Simulation summary

compound  space group  case  method  remark  result
amorphous In-Zn-O with In:Zn = 1:2  -  Zn atom (bonded to 4 O at 1.92 to 2.10 Å), quenched sample no. 5, free of defects  LAK on r2SCAN geometries  such values missed their lab check; a learned potential made the glass  ⁶⁷Zn NMR quadrupolar coupling parameter C_Q 15.6 MHz
amorphous mixed oxide of indium, gallium and zinc in the atomic proportions 5:1:3  -  O atom (bonded to 2 In and 1 Zn; 3.88 Å from the defect) at interstitial H (charge -1; as a hydroxyl; nearest metals In at 2.5 Å, In at 2.5 Å, Zn at 2.5 Å, In at 2.6 Å and In at 2.7 Å)  DFT (r2SCAN)  such values missed their lab check; a learned potential made the glass; it may ionize in a larger cell; metals trap two of the electrons, and in HSE06 such forms are almost never as stable as charge +1; includes a lasting rearrangement of the glass  C_Q (e²qQ/h) of ¹⁷O 4.63 MHz; quadrupolar asymmetry parameter ηQ 0.46
amorphous mixed oxide of indium, gallium and zinc in the atomic proportions 2:3:1  -  O atom (bonded to 2 In, 1 Ga and 1 Zn; to 2 In and 1 Zn without the defect; 3.85 Å from the defect) at an O vacancy with one H 4.2 Å away (charge -1; as H on metal; the missing O was bonded to 2 In and 2 Ga; the metals nearest to the vacant site are In at 1.6 Å, Zn at 1.8 Å, Ga at 1.9 Å, Ga at 3.1 Å and Ga at 3.6 Å)  HSE06 on r2SCAN geometries  such values missed their lab check; a learned potential made the glass; it may ionize in a larger cell; metals trap two of the electrons, and in HSE06 such forms are almost never as stable as charge +1  C_Q (e²qQ/h) of ¹⁷O -1.44 MHz
wurtzite-type Ga0.67Sc0.33N(0001) capacitor with Ta-terminated TaC(111) electrodes at zero bias  -  thickness = 8 cation planes, lower-concentration cation in ordered zigzag chains, misfit strain applied to the rock-salt TaC electrodes, abrupt interfaces and a single domain assumed  r2SCAN+rVV10  this method missed its lab check; includes any change in the interface's bonding  ΔΦB for electrons (P away from electrode − P toward electrode) 0.81 eV; effective screening length λ_eff 0.033 Å
amorphous GaF3 model  -  reaction Ga(HCOO)* + 2 F* → Ga vacancy + GaF2(HCOO)(g) at a top Ga atom (originally bonded to 5 F), simulation cell with a 1.39 nm² cross-section parallel to the surface  ωB97M-V//r2SCAN+rVV10  not checked against measurements; one site of one small amorphous model  E_des of the etch product 2.97 eV
GeO2 film on the Ge(001) substrate  -  Ge dangling bond (backed by three Ge) (charge 0; spin moment 1 μB; 1.5 Å into the Ge from the interface; nearest its centre are Ge at 0.0 Å, Ge at 2.4 Å and Ge at 2.4 Å) in a stack  PBEsol on HSE06 geometries  atoms' shifts narrowly missed their lab check; one small model of the interface  defect-induced Ge 2p core-level binding-energy shift without final-state effects, for an individual atom 0.0 Å from the defect centre 0.06 eV; defect-induced initial-state Ge 2p binding-energy shift averaged over 3 atoms 2.4 Å from the defect center -0.01 eV; defect-induced O 1s core-level binding-energy shift without final-state effects, for an individual atom 3.3 Å from the defect centre 0.11 eV; defect-induced O 1s core-level binding-energy shift without final-state effects, for an individual atom 3.4 Å from the defect centre -0.01 eV; defect-induced initial-state O 1s binding-energy shift averaged over 2 atoms 3.5 Å from the defect center -0.01 eV; defect-induced Ge 2p core-level binding-energy shift without final-state effects, for an individual atom 3.8 Å from the defect centre -0.01 eV
hexagonal ruthenium metal  P6_3/mmc, hexagonal  defect pair of aluminum and off-center fluorine, each replacing one ruthenium atom,, 96-site supercell, pair separation 3.19 Å, lattice-site separation 2.65 Å, no common host neighbors, F coordinated by 3 Ru  DFT (r2SCAN)  -  minimum F-Ru distance 2.16 Å; distance of the fluorine atom from its nominal lattice position 0.70 Å
a regular O atom near the interface of Al2O3 on cation-terminated In0.5Ga0.5As(001)  -  1.5 Å into the amorphous Al2O3 from interface 2, the lower cation-terminated (001) face of In0.5Ga0.5As against Al2O3, total charge +1, reaction: H in a bond of the channel → H on the interface's O  HSE06 + transition-state theory with a kT/h prefactor  one path at one site in one model; the bonds that change differ from those named; the products have a lower arrangement; not checked against measurements  log10 of the reverse-reaction rate per second with zero-point vibrational energy correction, 125 °C -6.6; log10 of the reverse-reaction rate per second with zero-point vibrational energy correction, 400 °C 1.6
zinc-blende GaP  F-43m  Au on Ga's site, charge -1, spin 1/2, about Cs symmetry, nucleus: P with 3 Ga at 2.33 to 2.35 Å and 1 Au at 2.42 Å, with the most spin  PBEsol on HSE06 geometries  the isotropic part lacks core polarization; in a test radical the isotropic part was over 25% off the all-electron value  A_iso(³¹P) 194 MHz; b(³¹P) (A∥ = a + 2b) 77.0 MHz
gaseous WCl5(NHtBu)  -  name: (tert-butylamido)pentachlorotungsten  ωB97X-D3(BJ)  -  Hirshfeld partial charge on tungsten 0.59 e; lowest net atomic charge on Cl from Hirshfeld population analysis -0.15 e; highest Hirshfeld charge on any Cl atom -0.06 e; net Hirshfeld charge of the tert-butylamide ligand 0.08 e
amorphous HfO2 with 6.7 F per nm²  -  surface Hf atom (bonded to 3 O and 4 F, and to Cl of the adsorbate; 2.7 Å below the adsorbate-free surface's top heavy atom) beside intact adsorbed HCl, coverage 0.84 per nm²  r2SCAN ΔSCF on r2SCAN+rVV10 geometries  its lab check passed, but had no case like this; one small patch, and a learned potential made the glass; the surface is metastable, as it has a lower form; its calibration, in a metal, may not carry over; at best metastable, as a reacted form is lower; less sure for a transition metal in a compound  BE(Hf 4f7/2) relative to E_vac of the surface prior to adsorption (single-line experimental calibration) 22.81 eV
ordered Mg0.5Zn0.5O  Pmc2_1  Ba_{Zn} defect, ordered alloy  hybrid DFT (HSE06)  -  maximum stable charge state 1 e; lowest charge state that is stable 0.00 e
bare AlN(10-10)  -  C atom (bonded to H and 2 C, and to Al of the surface; C-C 1.41 to 1.48 Å, C-surface Al 2.14 Å) of adsorbed Pt(MeCp)Me3 (with a ligand detached from its metal), coverage 1.08 per nm²  HSE06 ΔSCF on r2SCAN+rVV10 geometries  not checked against measurements; partly dissociated, with a bond stretched by over 18%  core-level C 1s binding-energy shift (relative to C bonded to H, 2 C and Pt in gaseous Pt(MeCp)Me3, 1.41, 1.43 and 2.33 Å from its heavy neighbours) -1.24 eV
homogeneous gas-phase step Ir(Me-amd)(CO)2 + OH ⟶ Ir(CH3NC(CH2)NCH3)(CO)2 + H2O, with Me-amd = N,N'-dimethylacetamidinate  -  Me-amd: N,N'-dimethylacetamidinate  r2SCAN-D4//ωB97X-D3(BJ)  the same calculation in ωB97M-V missed its lab check on transition metals' reaction enthalpies  enthalpy change from reactants to products at 298 K -103.6 kJ mol⁻¹
non-crystalline SiO2 with free OH at an areal density of 1.4 nm⁻²  -  etch step (*O)2SiF2 + Cl2(g) → (*O)SiClF2 + *OCl (Cl2 breaking the Si-O back bond; once the site has reacted with 1 HF), cleavage of the 1.61 Å bond of the Si initially coordinated by F at 1.58 and 1.58 Å and O at 1.59 and 1.61 Å, cell area 1.45 nm²  r2SCAN+rVV10  one patch of a glass that a learned potential made; one site of one small amorphous model; other bonds change too; the surface is metastable, as it has a lower form; so low a frequency is only rough  lower bound on the magnitude of the TS imaginary frequency 158 cm-1
amorphous Ga-Zn-O with Ga:Zn = 5:1  -  O atom (bonded to 3 Ga; 3.92 Å from the defect) at an O vacancy (charge +2; the missing O was bonded to 3 Ga; nearest metals Ga at 1.9 Å, Ga at 2.6 Å, Ga at 2.8 Å, Ga at 3.0 Å and Ga at 3.0 Å)  LAK on r2SCAN geometries  such values missed their lab check; a learned potential made the glass; includes a lasting rearrangement of the glass  C_Q (e²qQ/h) of ¹⁷O 4.80 MHz